{"compound": "gas-phase silylation reaction MoBr4 + SiH4 → Mo(SiH3)Br3 + HBr", "method": "ωB97X-D3(BJ)", "entropy of reaction at 298 K and 1 bar [J/(mol K)]": 18.6, "change in zero-point energy on reaction [kJ mol⁻¹]": -2.6}
{"compound": "gas-phase reaction Al(CH3CH(CH3)O)(CH3)2 + Si(OOH)(OSiH3)3 → Al(OOSi(OSiH3)3)(CH3)2 + CH3CH(CH3)OH", "system": "second reactant: a molecular model of a hydroperoxide; surface modeled: silica", "method": "ωB97X-D3(BJ)", "remark": "the new group bends back onto the metal, which a surface may not allow", "entropy of reaction at 298 K and 1 bar [J/(mol K)]": -53.0, "change in zero-point energy on reaction [kJ mol⁻¹]": 2.2}
{"compound": "bimolecular gas-phase insertion step SiCl2 + BBr3 → BBr2SiBrCl2", "method": "ωB97X-D3(BJ)", "entropy of reaction at 298 K and 1 bar [J/(mol K)]": -154.5, "change in zero-point energy on reaction [kJ mol⁻¹]": 6.3}
{"compound": "the gas-phase reaction MoO2Br2 + Si(CH3)(OSiH3)3 → MoO(OSi(OSiH3)3)(CH3)Br2", "system": "second reactant: a molecular model of a methyl; surface modeled: a low-k organosilicate", "method": "ωB97X-D3(BJ)", "entropy of reaction at 298 K and 1 bar [J/(mol K)]": -195.4, "change in zero-point energy on reaction [kJ mol⁻¹]": 5.9}
{"compound": "the gas-phase protolysis Ni(CH2CHCH2)Cp + HCl → Ni(CH2CHCH2)Cl + CpH", "method": "ωB97X-D3(BJ)", "entropy of reaction at 298 K and 1 bar [J/(mol K)]": 45.1, "change in zero-point energy on reaction [kJ mol⁻¹]": 8.2}
{"compound": "the gas-phase silylation Al(CH3)3 + SiH2Cl2 → Al(SiHCl2)(CH3)2 + CH4", "method": "ωB97X-D3(BJ)", "entropy of reaction at 298 K and 1 bar [J/(mol K)]": -2.7, "change in zero-point energy on reaction [kJ mol⁻¹]": 5.1}
{"compound": "the gas-phase silylation MoO2(acac)2 + Si2H6 → MoO2(SiH3)(acac) + SiH3OC(CH3)(CHC(CH3)(O))", "system": "acac: acetylacetonate", "method": "ωB97X-D3(BJ)", "remark": "a species has a lower, rearranged form", "entropy of reaction at 298 K and 1 bar [J/(mol K)]": 39.0, "change in zero-point energy on reaction [kJ mol⁻¹]": 4.6}
{"compound": "the gas-phase abstraction IrCl3 + CH3 → IrCl2 + CH3Cl", "method": "ωB97X-D3(BJ)", "entropy of reaction at 298 K and 1 bar [J/(mol K)]": -17.4, "change in zero-point energy on reaction [kJ mol⁻¹]": 18.4}
{"compound": "vapor-phase ligand metathesis of ScCl3 with AlI3 giving ScCl2I and AlClI2", "method": "ωB97X-D3(BJ)", "entropy of reaction at 298 K and 1 bar [J/(mol K)]": 18.7, "change in zero-point energy on reaction [kJ mol⁻¹]": 0.4}
{"compound": "gas-phase oxidative addition Mo(CH2CHCH2)Cp(CO) + Si2H6 → Mo(CH2CHCH2)(SiH3)2Cp(CO)", "method": "ωB97X-D3(BJ)", "entropy of reaction at 298 K and 1 bar [J/(mol K)]": -203.6, "change in zero-point energy on reaction [kJ mol⁻¹]": 18.6}
{"compound": "vapor-phase ligand metathesis of ScBr3 with BH3 giving ScHBr2 and BH2Br", "method": "ωB97X-D3(BJ)", "entropy of reaction at 298 K and 1 bar [J/(mol K)]": 29.5, "change in zero-point energy on reaction [kJ mol⁻¹]": -3.8}
{"compound": "the gas-phase reaction Mo(cyclo[CH2CHCHCHCHCHCH])(CO)2 + SiF(OH)(OSiH3)2 → MoH(cyclo[CH2CHCHCHCHCHCH])(OSiF(OSiH3)2)(CO)2", "system": "second reactant: a molecular model of a silanol beside a fluoride; surface modeled: silica", "method": "ωB97X-D3(BJ)", "remark": "a species has a lower, rearranged form", "entropy of reaction at 298 K and 1 bar [J/(mol K)]": -217.9, "change in zero-point energy on reaction [kJ mol⁻¹]": 0.2}